Computed values

At the PET-MAD-S 1.6 (machine-learned potential) level, the (110) face of Au4RhY5 [P4/mmm, No. 123] (9.9 Å thick) shows an E_surf of 1.07 J/m^2.

According to r2SCAN+rVV10, the (100) face of Ba4PBiO [I4mm, No. 107] (7.7 Å thick) (remark: doubtful: it includes the strain energy of another functional's geometry) has an E_surf of 0.71 J/m^2.

At the PBEsol level, the (100) face of Al2Ag2La [I4/mmm, No. 139] (6.7 Å thick) shows an E_surf of 1.27 J/m^2.

At the PET-OMat-S (machine-learned potential) level, the (001) face of ullmannite NiSbS (11.7 Å thick) shows an E_surf of 0.40 J/m^2.

At the r²SCAN level, the (110) face of CdTe [Pnma, No. 62] (7.9 Å thick) shows an E_surf of 0.25 J/m^2.

At the BLYP level, the (111) face of ReTl2Cl6 [Fm-3m, No. 225] (11.2 Å thick) (remark: not the ground state; doubtful: it includes the strain energy of another functional's geometry) shows an E_surf of 0.04 J/m^2.

According to HSE06, the (001) surface of SrZnF4 [I41/a] (11.6 Å film) has an E_surf of 0.43 J/m^2.

At the PBEsol level, the (001) face of CoNaF3 [Pnma, No. 62] (10.7 Å thick) (remark: not the ground state) shows an E_surf of 0.51 J/m^2.

According to LDA, the (001) face of B1 CdO (11.8 Å thick) (remark: doubtful: it includes the strain energy of another functional's geometry) has an E_surf of 0.90 J/m^2. In experiments on CdO (Fm-3m), the mean surface energy is 0.5 J/m² (rough surface enthalpy from heat of dissolution of powder, heat of solution calorimetry).

At the BEEF-vdW level, the (110) surface of PdCuZnAl [F-43m] (6.3 Å film) (remark: doubtful: it includes the strain energy of another functional's geometry) shows an E_surf of 1.16 J/m^2.

At the r2SCAN+SOC level, the (110) surface of VPtGa [I4mm] (9.8 Å film) shows an E_surf of 1.84 J/m^2.

According to PET-MAD-S 1.6 (machine-learned potential), the (100) face of Cu2Mg5Ca [Immm, No. 71] (10.2 Å thick) has an E_surf of 0.86 J/m^2.

According to vdW-DF-C09, the (110) face of columbite TiO2 (3.5 Å thick) (remark: doubtful: it includes the strain energy of another functional's geometry) has an E_surf of 1.10 J/m^2. Measurements on TiO2 (rutile, P42/mnm) find a mean surface energy of 2.2 J/m² (anhydrous surface).

At the PBEsol level, the (110) surface of Zr2TaRh [P4/mmm] (9.3 Å film) shows an E_surf of 2.01 J/m^2.

According to LDA, the (10-10) face of Mo3V3Sb2 [R32, No. 155] (4.1 Å thick) (remark: doubtful: it includes the strain energy of another functional's geometry) has an E_surf of 2.11 J/m^2.

At the r²SCAN level, the (11-20) face of Ag2CaS2 [P-3m1, No. 164] (10.3 Å thick) shows an E_surf of 0.70 J/m^2.

At the BLYP level, the (010) face of PdRuGeSi [Pmn21, No. 31] (11.3 Å thick) (remark: doubtful: it includes the strain energy of another functional's geometry) shows an E_surf of 1.27 J/m^2.

At the MACE-MPA-0 (machine-learned potential) level, the (11-20) face of MgCa2O3 [P-3m1, No. 164] (9.7 Å thick) shows an E_surf of 1.38 J/m^2.

According to PBEsol, the (11-20) surface of Be2Hf [P6/mmm] (3.8 Å film) has an E_surf of 2.59 J/m^2.

At the vdW-DF-C09 level, the (100) face of Mo10Ta [C2/m, No. 12] (5.6 Å thick) (remark: doubtful: it includes the strain energy of another functional's geometry) shows an E_surf of 3.93 J/m^2.

At the HSE06 level, the (110) face of In4ZnCa [Cmcm, No. 63] (8.6 Å thick) (remark: doubtful: it includes the strain energy of another functional's geometry) shows an E_surf of 0.55 J/m^2.

According to r²SCAN, the (111) surface of Ca2RuH6 [Fm-3m] (16.4 Å film) has an E_surf of 0.60 J/m^2.

According to PBEsol, the (110) surface of KBaSb [F-43m] (17.3 Å film) has an E_surf of 0.36 J/m^2.

At the r²SCAN level, the (110) face of InLaMgSr [F-43m, No. 216] (5.6 Å thick) shows an E_surf of 0.59 J/m^2.